Calculated properties

orthorhombic CeRe2Si (space group Cmcm, #63) was studied in PBE, where its V/N equals 17.7 A^3/atom.
Within r2SCAN, orthorhombic CrGeVAsO8 (space group Imm2, #44) is found to have a V/N of 9.5 A^3/atom.